tetragonal Ge1 Sb4 Si1 Zn2 (I-4, tetragonal) was studied in mBEEF, where its hole mass (harmonic mean over directions) equals 0.074 m_e.
monoclinic Al2 Cu3 O6 Sc1 (C2/m, monoclinic) was studied in GGA-PBEsol (remark: doubtful), where its hole mass (harmonic mean over directions) equals 3.433 m_e.
Within rVV10, trigonal S10 Sn3 Zr2 (P-3m1, trigonal) is found to have a hole mass (harmonic mean over directions) of 0.722 m_e, a shear modulus (Hill average) of 22.06 GPa, a Young's modulus (Hill average) of 55.33 GPa, an elastic constant C11 of 122.4 GPa and an elastic constant C12 of 31.12 GPa.
Within optB86b-vdW, trigonal Pb1 S1 Se1 Zn1 (P3m1, trigonal) is found to have a hole mass (harmonic mean over directions) of 0.820 m_e.
Within GGA-PBEsol, orthorhombic Ca8 N2 Sb2 Se1 Te1 (Amm2, orthorhombic) is found to have a hole mass (harmonic mean over directions) of 0.257 m_e, a shear modulus (Hill average) of 33.58 GPa, a Young's modulus (Hill average) of 82.62 GPa, a Poisson's ratio (Hill average) of 0.230 and a longitudinal speed of sound in a polycrystal of 4.996 km/s.
tetragonal Au1 Cl2 Li1 (I-42d, tetragonal) was studied in GGA-PBEsol, where its hole mass (harmonic mean over directions) equals 2.003 m_e.
Within GGA-PBEsol, monoclinic Be2 Mg1 S1 Se2 (Cc, monoclinic) is found to have a hole mass (harmonic mean over directions) of 0.471 m_e, a shear modulus (Hill average) of 34.72 GPa, a Young's modulus (Hill average) of 89.56 GPa, a highest zone-centre vibration of the computed cell of 548.2 cm⁻¹, an energy of mixing from MgBe2Se3 and MgBe2S3 in the Cc structure of -6.951 meV/atom and a Poisson's ratio (Hill average) of 0.290.
Within rVV10, AuTlBr4 (C2/m) (remark: doubtful) is found to have a hole mass (harmonic mean over directions) of 0.927 m_e.
ScIn6GaN8 (P3m1) was studied in r²SCAN, where its hole mass (harmonic mean over directions) equals 0.311 m_e.
Within optB88-vdW, rhombohedral K2 Li1 P1 (R3m, rhombohedral) (remark: doubtful: it relaxed to a cell whose proportions differ from the given one's by over 8%) is found to have a hole mass (harmonic mean over directions) of 0.499 m_e, a shear modulus (Hill average) of 9.98 GPa, a Young's modulus (Hill average) of 24.52 GPa, an elastic constant C11 of 43.38 GPa and an elastic constant C12 of 15.25 GPa.
Zn5S2Se2Te (Imm2) was studied in r2SCAN+rVV10 (remark: doubtful), where its hole mass (harmonic mean over directions) equals 0.346 m_e.
trigonal Al6 As5 P1 (P3m1, trigonal) was studied in GGA-PBEsol, where its hole mass (harmonic mean over directions) equals 0.311 m_e, its shear modulus (Hill average) equals 39.17 GPa, its Young's modulus (Hill average) equals 99.97 GPa, its elastic constant C11 equals 132.3 GPa and its elastic constant C12 equals 52.09 GPa.
Within DFT-LDA, orthorhombic As4 B5 N1 (Imm2, orthorhombic) is found to have a hole mass (harmonic mean over directions) of 0.243 m_e.
Within rMS-RPBEl, rhombohedral As1 At3 (R-3, rhombohedral) is found to have a hole mass (harmonic mean over directions) of 1.103 m_e.
rhombohedral Cd4 Mg1 Se3 Te2 (R3m, rhombohedral) was studied in r²SCAN, where its hole mass (harmonic mean over directions) equals 0.306 m_e.
Within optPBE-vdW, orthorhombic Ba1 N6 (Fddd, orthorhombic) is found to have a hole mass (harmonic mean over directions) of 5.417 m_e, a shear modulus (Hill average) of 11.31 GPa, a Young's modulus (Hill average) of 30.43 GPa, a Poisson's ratio (Hill average) of 0.346 and a longitudinal speed of sound in a polycrystal of 3.989 km/s.